Simulation summary

formula & symmetry & lab value & functional & result \\
\hline
Pd₆InGa intermetallic & P4/mmm & - & r2SCAN & number of electrons in occupied 4s states per Ga atom 1.2; band center ε_4s − EF of occupied Ga states -6.46 eV; number of electrons in occupied 4p states per Ga atom 1.9; band center ε_4p − EF of occupied Ga states -3.84 eV \\
Rb4H2S & I41/amd & - & r2SCAN+rVV10 & theoretical energy band gap 3.25 eV \\
Sr₂Ag₄Zn₃Ga intermetallic & P4̄m2 & - & r2SCAN & elastic modulus c11 90.7 GPa; elastic modulus c12 30.7 GPa; elastic modulus c13 55.7 GPa; elastic modulus c33 69.4 GPa; elastic modulus c44 21.4 GPa; elastic modulus c66 7.5 GPa \\
Cs₃VO(CO₃)(O₂)₂ & Cm & - & r2SCAN & number of electrons in occupied 5p states per Cs atom 5.9; occupied Cs 5p band centre relative to the VBM -7.27 eV; number of electrons in occupied 3d states per V atom 2.9; occupied V 3d band centre relative to the VBM -3.50 eV; number of electrons in occupied 2p states per C atom 1.4; occupied C 2p band centre relative to the VBM -6.24 eV \\
Sr₂MnO₃Cl & P4/nmm & - & r2SCAN & mean Mn spin magnetic moment including the spin polarization it induces 3.99 Bohr magnetons \\
modified spinel Zn₂SiO₄ & - & Zn2SiO4 (willemite, R-3): band gap = 5.4 eV & r2SCAN & r2SCAN band gap without spin-orbit coupling 2.98 eV \\
HfTiMoRh intermetallic & F4̄3m & - & r2SCAN & number of electrons in occupied 5d states per Hf atom 3.0; band center ε_5d − EF of occupied Hf states -2.20 eV; number of electrons in occupied 3d states per Ti atom 2.7; band center ε_3d − EF of occupied Ti states -1.63 eV; number of electrons in occupied 4d states per Mo atom 5.6; band center ε_4d − EF of occupied Mo states -1.36 eV \\
CaNi2Al9 & I41/amd & - & r2SCAN & Vzz(Ca) -0.92 ×10²¹ V/m²; Ca-site field-gradient asymmetry parameter 0.00; unsigned quadrupole coupling constant (QCC) of Ca 0.905 MHz; highest zero-field quadrupole resonance frequency of the Ca nuclei 0.194 MHz; Vzz(Ni) -0.62 ×10²¹ V/m²; Ni-site field-gradient asymmetry parameter 0.09 \\
manganese indium tin selenide MnInSn₂Se₄ & P2/m & - & r2SCAN+rVV10 & orbital-resolved DOS at EF for Mn 3d (eV⁻¹ per Mn atom) 0.086; orbital-resolved DOS at EF for In 5s (eV⁻¹ per In atom) 0.56; orbital-resolved DOS at EF for In 5p (eV⁻¹ per In atom) 0.070; orbital-resolved DOS at EF for Sn 5s (eV⁻¹ per Sn atom) 0.040; orbital-resolved DOS at EF for Sn 5p (eV⁻¹ per Sn atom) 0.20; orbital-resolved DOS at EF for Se 4p (eV⁻¹ per Se atom) 0.15 \\
cesium silver copper chloride Cs₂AgCuCl₄ & Fddd & - & r2SCAN+rVV10 & formation energy per atom -1.47 eV per atom \\
NaCoBr3 & Ama2 & - & r2SCAN+U+rVV10 & hole density-of-states effective mass 6.3 m_e; effective density of states in the valence band at room temperature 4e+20 cm⁻³; separation of the two highest valence bands in the VBM spin channel 0.00 eV \\
calcium indium telluride CaInTe₂ & P4/mmm & - & r2SCAN+rVV10 & ε′(633 nm) 9.7; imaginary part of the dielectric function at 633 nm 8.5 \\
Ag2Cr2VS6 & C2/m & - & r2SCAN & average Bader volume of Ag 25.3 Å3; average Bader volume of Cr 9.4 Å3; average Bader volume of V 9.1 Å3; average Bader volume of S 23.7 Å3 \\
rubidium cerium terbium sulfide Rb₄Ce₃TbS₈ & R3̄m & - & r2SCAN+rVV10 & electron effective mass for density of states calculations 1.1 m_e; Nc at room temperature 2.7e+19 cm⁻³; E(next same-spin CB) − E(lowest CB) 0.02 eV; hole density-of-states effective mass 24 m_e; effective density of states in the valence band at room temperature 3e+21 cm⁻³; separation of the two highest valence bands in the VBM spin channel 0.02 eV \\
europium lutetium fluoride EuLuF₅ & C2/c & - & r2SCAN & magnetic moment per atom 1.00 Bohr magnetons per atom \\
Ag3OF2 & C2/m & - & r2SCAN & average volume per atom 14.1 A^3/atom \\